We ran r²SCAN+rVV10 on a Cl atom (in Cl2H2O2W; bonded to W) of the adsorbed product of the step O-WCl3(OH)* + H2O → O-WCl2(OH)2* + HCl (earlier: WCl5 binds at O-H and loses Cl as HCl, then H2O replaces the grafted group's Cl with OH, releasing HCl) on α-cristobalite SiO2(101) with 4.9 single silanols per nm² (coverage 0.61 per nm²) (remark: the product may have lower forms) and found that its interatomic distance between bonded Cl and W atoms is 2.26 Å and its vertical offset Δz from the highest non-H atom of the pre-adsorption surface is 2.5 Å.